First-principles data

formula  symmetry  case  functional  result
Al$_{4}$Hf$_{2}$Zr  No. 139  lattice parameters set to ZrTa$_{2}$Al$_{4}$ values  HSE06 hybrid DFT  calculated E$_{g}$ 0.00 eV
Cd$_{3}$BeMg$_{2}$Se$_{6}$  No. 156  -  DFT (PBEsol)  bulk modulus B$_{0}$ 53 GPa